Calculations on antipolar orthorhombic (Pbca) HfO2 with Zr on 75% of the cation sites, with the dopants filling adjacent cation planes in turn, normal to the polar phase's b axis (stress-free, Zr24Hf8O64 cell) with r2SCAN+rVV10 yield a shortest lattice parameter of the pseudocubic cell of 5.023 Å, a length of the middle pseudocubic axis of 5.074 Å and a largest of the three pseudocubic cell lengths of 5.249 Å.

With PBEsol, we obtain for P42/nmc tetragonal Hf0.5Zr0.5O2 containing 6.25% germanium on the metal sites (Hf15Zr15Ge2O64 SQS supercell, one configuration, matched to the polar phase's (111) plane at +1% biaxial strain, own lowest-energy orientation) (remark: not checked against measurements; the tetragonal cell is distorted, and is tetragonal only on average) a shortest lattice parameter of the pseudocubic cell of 5.040 Å, a length of the middle pseudocubic axis of 5.088 Å and a largest of the three pseudocubic cell lengths of 5.202 Å.